- AuZn6Ga12 [R-3]: r²SCAN volume 18 A^3/atom